Simulation summary

We ran PBEsol on Sc6O (P-31m) (-1.2% biaxial strain in the (0001) plane) and found that its near-Fermi-level density of states (DOS, window half-width ≈ 0.2 eV) is 1.478 states/eV per atom, its strain energy is 3.235 meV/atom and its mean in-plane stress (negative in compression) is -1.980 GPa. We ran r2SCAN on gallium(III) antimonide (using the InSb cell parameters) and found that its incompressibility is 17 GPa. In the lab, unstrained GaSb (zincblende, F-43m) shows a bulk modulus of 57 GPa. When D019 WCo3 (P63/mmc) (+2.4% biaxial strain in the (0001) plane, other dimensions held) is calculated with MS-PBEl, the net magnetization is 0.36 μB/atom. When Ba₂Sr₄N₃H₃ (C2/m, no. 12) (biaxially strained by +1% in the (010) plane) is calculated with r2SCAN+rVV10, the electron effective mass m* is 0.58 mₑ.